* non-crystalline In-Ga oxide of metal composition In:Ga = 2:1, O atom (bonded to 3 In; 3.29 Å from the defect) at an O vacancy (charge 0; the missing O was bonded to 3 In; nearest metals In at 1.6 Å, In at 1.9 Å, In at 2.3 Å, In at 3.3 Å and In at 3.5 Å): DFT-r2SCAN (remark: not checked against measurements; a learned potential made the glass; with the core hole its sign may differ) initial-state O 1s core-level binding energy shift relative to the O average in the defect-free film -0.80 eV, initial-state O 1s core-level binding energy shift relative to the same atom in the defect-free structure 0.04 eV